Computed values

L12 VCo3, Mo replacing vanadium (Mo_{V}), sublattice concentration 1/8 | r2SCAN+SOC | near-Fermi-level density of states (DOS, window half-width ≈ 0.4 eV) 0.794 states/eV per atom
Cr5Pt3 (space group #65) | PBEsol (remark: doubtful) | near-Fermi-level density of states (DOS, window half-width ≈ 0.4 eV) 0.858 states/eV per atom | spin polarization near the Fermi level 8.33 % | highest spin moment of any atom 2.274 Bohr magnetons
Fe3Ge (space group #225), In replacing Fe (In_{Fe}) (next to 4 Fe and 4 Ge), 16.7% In-doped | HSE06 | near-Fermi-level density of states (DOS, window half-width ≈ 0.4 eV) 0.366 states/eV per atom | spin polarization near the Fermi level -29.73 % | M_tot per cell 14.88 Bohr magnetons | highest spin moment of any atom 3.209 Bohr magnetons
4H-Ag (space group P63/mmc) | LAK | near-Fermi-level density of states (DOS, window half-width ≈ 0.4 eV) 0.272 states/eV per atom
Au4Sn3 (space group #220), Bi replacing Sn (Bi_{Sn}), sublattice concentration 1/12 | rev-vdW-DF2 | near-Fermi-level density of states (DOS, window half-width ≈ 0.4 eV) 0.367 states/eV per atom
TaMo3Se6Te2 (space group #187), Bi replacing Mo (Bi_{Mo}) (site 1 of 2), sublattice concentration 1/12 | r2SCAN-L (remark: doubtful: the cells may differ in a second way, such as a distortion that only some of them made, so their differences needn't come from the stated change) | near-Fermi-level density of states (DOS, window half-width ≈ 0.4 eV) 0.371 states/eV per atom
Y2Cu2Te (space group #187) | r2SCAN+SOC | near-Fermi-level density of states (DOS, window half-width ≈ 0.4 eV) 0.580 states/eV per atom
PbRu2ZrO6 (space group #146) | PBEsol | near-Fermi-level density of states (DOS, window half-width ≈ 0.4 eV) 0.587 states/eV per atom | spin polarization near the Fermi level -33.51 % | highest spin moment of any atom 0.637 Bohr magnetons
Mg5PdAl (space group #123), Cu replacing Mg (Cu_{Mg}) (14-fold site), sublattice concentration 1/20 | BEEF-vdW | near-Fermi-level density of states (DOS, window half-width ≈ 0.4 eV) 0.346 states/eV per atom
Rh6Al2B (space group #225), Sn replacing Al (Sn_{Al}), sublattice concentration 1/8 | OFR2 | near-Fermi-level density of states (DOS, window half-width ≈ 0.4 eV) 0.736 states/eV per atom
Ti3InN (space group Cmmm) | r2SCAN | near-Fermi-level density of states (DOS, window half-width ≈ 0.4 eV) 0.634 states/eV per atom
Heusler HfCu2Al, Au replacing Cu (Au_{Cu}), sublattice concentration 1/16 | r2SCAN | near-Fermi-level density of states (DOS, window half-width ≈ 0.4 eV) 0.278 states/eV per atom
Nb5Ir7 (space group #25), neutral Ir-site vacancy (V_{Ir}) (site 3 of 5), 24 atoms/cell | MS0 | near-Fermi-level density of states (DOS, window half-width ≈ 0.4 eV) 0.816 states/eV per atom
Ti3PdAl2 (space group #65), In replacing Pd (In_{Pd}), sublattice concentration 1/6 | HSE06 | near-Fermi-level density of states (DOS, window half-width ≈ 0.4 eV) 0.699 states/eV per atom
Mg2ScCu (space group #99), Zn replacing Mg (Zn_{Mg}) (4-fold site), 25% Zn-doped | LDA | near-Fermi-level density of states (DOS, window half-width ≈ 0.4 eV) 0.685 states/eV per atom
Sc2SiTe (space group #166), As replacing Si (As_{Si}), sublattice concentration 1/7 | PBEsol | near-Fermi-level density of states (DOS, window half-width ≈ 0.4 eV) 0.254 states/eV per atom